According to LAK, the (101̄0) surface plane of CsMgBr₃ (cesium magnesium bromide) [P6₃/mmc] (19.6 Å film) (remark: doubtful: it includes the strain energy of another functional's geometry) has a surface energy γ of 0.14 J m⁻².
At the DFT-HSE06 level, a neutral Pd-on-Nb antisite in Nb2Pd9Sb [P4/mmm] (24-atom cell, from the pure elements) (remark: doubtful: it includes the strain energy of another functional's geometry) shows a formation energy E_f of 0.53 eV.